formula & symmetry & functional & mean distance from the Pt site to its 7 nearest neighbours [Å] \\
\hline
FePt$_3$B$_4$ & Pm, No. 6 & GGA-PBEsol & 2.376 \\